Simulation summary

Calculations on ScCd$_3$ (space group P6$_3$/mmc, No. 194) with r2SCAN yield a calculated band gap of 0.0 eV.
With HSE06, we obtain for Zn$_2$Ge$_2$AsP$_3$ (space group C2, No. 5) a calculated band gap of 1.8 eV.
Calculations on Cs$_2$SrP$_2$O$_7$ (space group C2/c, No. 15) with HSE06 yield a calculated band gap of 6.9 eV.
Calculations on Ga$_3$BN$_4$ (space group Cm, No. 8) with r2SCAN yield a calculated band gap of 2.8 eV.